Computed values

With RPBE//rev-vdW-DF2, we obtain for the surface reaction CH₃NC_ads → CH₂NC_ads + H_ads on single-crystal Rh(111) a forward activation barrier from the adsorbed reactant of 1.26 eV.